First-principles data

At the a mean-field microkinetic model on r²SCAN+rVV10//rev-vdW-DF2 (worse than guessing on published processes) level, thermal ALD of Ru on Ru(0001) from Ru(cymene)(tmm), then CH3OH (doses: 10 Pa for 2 s then 100 Pa for 10 s, with 5 s purges, cymene: p-cymene, tmm: trimethylenemethane) (remark: this model missed its lab check; the model has no sink for the precursor's carbon, so any that stays limits growth; no growth of Ru, with solid C favoured; that may be false, as this functional puts deposition too far uphill) shows a net Ru deposition per ALD cycle at 100 °C of 0.00 atoms/nm², a net Ru deposition per ALD cycle at 200 °C of 0.00 atoms/nm², a net Ru deposition per ALD cycle at 300 °C of 0.00 atoms/nm² and a net Ru deposition per ALD cycle at 400 °C of 0.00 atoms/nm².